DFT results

HfO$_2$/SiO$_2$ on strained Si$_{0.5}$Ge$_{0.5}$(001) lattice-matched in plane to Si, O atom (bonded to 1 Si at 1.61 Å and 1 Hf at 2.01 Å with an angle of 141°; 0.1 Å into the amorphous SiO2 from the SiO2/HfO2 interface nearest the channel's lower face) in a stack by PBEsol ΔSCF on HSE06 geometries (remark: atoms' shifts narrowly missed their lab check; one small model of the interface; the alloy is an ordered stand-in) => O 1s core-level shift relative to the mean binding energy inside the amorphous SiO$_2$ on the channel's top face -1.36 eV, initial-state (IS) core-level shift ΔE$_{IS}$ of O 1s, with the mean binding energy inside the amorphous SiO$_2$ on the channel's top face taken as zero -0.70 eV, O 1s final-state shift vs. the mean peak position inside the a-SiO$_2$ on the channel's top face -0.66 eV